Calculated properties

Task: estimate the r²SCAN result for Ge2PdPt (Pmc21).
Answer: palladium electric field gradient (Vzz) 3.09 ×10²¹ V/m², asymmetry parameter η of the Pd EFG tensor 0.54, absolute value of eQV_zz/h at the palladium nucleus 49.4 MHz and highest nuclear quadrupole resonance frequency of palladium 14.1 MHz

Q: What does r²SCAN give for Rh4Si3P (Pm)?
A: The phosphorus electric field gradient (Vzz) is -4.46 ×10²¹ V/m² and the asymmetry parameter η of the P EFG tensor is 0.30.

Q: What does r2SCAN+rVV10 give for As3Ra (C2/m)?
A: The radium electric field gradient (Vzz) is -10.0 ×10²¹ V/m² and the asymmetry parameter η of the Ra EFG tensor is 0.23.

Task: estimate the r2SCAN+U result for Co2F8NaNi (Cmmm).
Answer: sodium electric field gradient (Vzz) 0.68 ×10²¹ V/m², asymmetry parameter η of the Na EFG tensor 0.28, absolute value of eQV_zz/h at the sodium nucleus 1.72 MHz, highest nuclear quadrupole resonance frequency of sodium 0.871 MHz, nickel electric field gradient (Vzz) 2.22 ×10²¹ V/m² and asymmetry parameter η of the Ni EFG tensor 0.14

Q: What does r2SCAN+U give for AlNiO4Zn (C2/c)?
A: The zinc electric field gradient (Vzz) is -0.44 ×10²¹ V/m², the asymmetry parameter η of the Zn EFG tensor is 0.21, the absolute value of eQV_zz/h at the zinc nucleus is 1.28 MHz, the highest nuclear quadrupole resonance frequency of zinc is 0.382 MHz, the nickel electric field gradient (Vzz) is -6.06 ×10²¹ V/m² and the asymmetry parameter η of the Ni EFG tensor is 0.09.

Q: What does r²SCAN give for AuMnPt2 (I4/mmm)?
A: The manganese electric field gradient (Vzz) is -1.44 ×10²¹ V/m², the asymmetry parameter η of the Mn EFG tensor is 0.00, the absolute value of eQV_zz/h at the manganese nucleus is 11.5 MHz and the highest nuclear quadrupole resonance frequency of manganese is 3.44 MHz.

Q: What does r²SCAN give for YBiRuO6 (P-31c)?
A: The ruthenium electric field gradient (Vzz) is -0.33 ×10²¹ V/m², the asymmetry parameter η of the Ru EFG tensor is 0.00, the absolute value of eQV_zz/h at the ruthenium nucleus is 3.70 MHz, the highest nuclear quadrupole resonance frequency of ruthenium is 1.11 MHz, the oxygen electric field gradient (Vzz) is 8.29 ×10²¹ V/m² and the asymmetry parameter η of the O EFG tensor is 0.55.

Task: estimate the r²SCAN result for Cs2F12YZn3 (R-3m).
Answer: cesium electric field gradient (Vzz) -1.11 ×10²¹ V/m², asymmetry parameter η of the Cs EFG tensor 0.00, absolute value of eQV_zz/h at the cesium nucleus 0.092 MHz, highest nuclear quadrupole resonance frequency of cesium 0.020 MHz, yttrium electric field gradient (Vzz) 6.41 ×10²¹ V/m² and asymmetry parameter η of the Y EFG tensor 0.00

Task: estimate the r²SCAN result for F8NaRe (P4/nmm).
Answer: sodium electric field gradient (Vzz) 0.29 ×10²¹ V/m², asymmetry parameter η of the Na EFG tensor 0.00, absolute value of eQV_zz/h at the sodium nucleus 0.725 MHz, highest nuclear quadrupole resonance frequency of sodium 0.363 MHz, rhenium electric field gradient (Vzz) 22.6 ×10²¹ V/m² and asymmetry parameter η of the Re EFG tensor 0.00

Task: estimate the r²SCAN result for La3Ag4In4 (Immm).
Answer: indium electric field gradient (Vzz) 5.83 ×10²¹ V/m², asymmetry parameter η of the In EFG tensor 0.81, absolute value of eQV_zz/h at the indium nucleus 109 MHz and highest nuclear quadrupole resonance frequency of indium 17.1 MHz

Q: What does r²SCAN give for KO8PaV2 (P-3m1)?
A: The potassium electric field gradient (Vzz) is -1.27 ×10²¹ V/m², the asymmetry parameter η of the K EFG tensor is 0.00, the absolute value of eQV_zz/h at the potassium nucleus is 1.85 MHz, the highest nuclear quadrupole resonance frequency of potassium is 0.925 MHz, the protactinium electric field gradient (Vzz) is -28.6 ×10²¹ V/m² and the asymmetry parameter η of the Pa EFG tensor is 0.00.

Q: What does r2SCAN+rVV10 give for C12H26Cl4N2O2Pt (P-1)?
A: The nitrogen electric field gradient (Vzz) is -3.28 ×10²¹ V/m², the asymmetry parameter η of the N EFG tensor is 0.73, the absolute value of eQV_zz/h at the nitrogen nucleus is 1.62 MHz, the highest nuclear quadrupole resonance frequency of nitrogen is 1.51 MHz, the oxygen electric field gradient (Vzz) is 15.7 ×10²¹ V/m² and the asymmetry parameter η of the O EFG tensor is 0.41.